GGA-PBEsol predicts that the band of the Hf-O stretch of O bonded to C and Hf (mixed with the Hf-C stretch of CH3 bonded to Hf; one mode per cell) at the reacting site after the step O-H* + Hf(MeCp)2Me(OMe) → O-Hf(MeCp)Me(OMe)* + MeCpH on hydroxylated (101) face of α-cristobalite SiO2 with 4.9 OH nm⁻² present as single silanols (1.6 nm² cell) (remark: not checked against measurements; the product may have lower forms; rough, from few k-points) has an infrared band strength per cell, summed over the two in-plane axes of 38 km/mol.